First-principles data

hexagonal PrAuGe (space group P6₃mc, #186) by PBEsol+U -> calculated Eg 0.00 eV
trigonal MgHg₅Se₄Te₂ (space group P3m1, #156) by r2SCAN+SOC (remark: doubtful: so small a gap may close between the k-points) -> calculated Eg 0.03 eV